First-principles data

DFT (LDA) run on Pt5Al in C2/m, (110) surface, 10.9 Å film finished: vacuum work function = 5.47 eV
r2SCAN+D3(BJ) run on Mg3Zn2 in Immm, (100) surface, 4.4 Å film finished: vacuum work function = 3.79 eV